Within r2SCAN+rVV10, a cubic MgO (210) slab model (rock salt, Fm-3m, 16 cation layers, no substrate) (2×1 cell, with 4 H2O taken up on each face per 39 Å² cell) (remark: not checked against measurements) is found to have an average bond length of 5-fold coordinated surface O of 2.06 Å, an average Bader charge of 5-fold coordinated surface O of -1.64 e, a ⟨M–OH⟩ bond length for surface OH shared by 2 metal centers of 2.10 Å, a Bader group charge averaged over surface OH species with 2-fold cation coordination of -0.81 e, a ⟨M–OH⟩ bond length for surface OH shared by 4 metal centers of 2.11 Å and a Bader group charge averaged over surface OH species with 4-fold cation coordination of -0.86 e.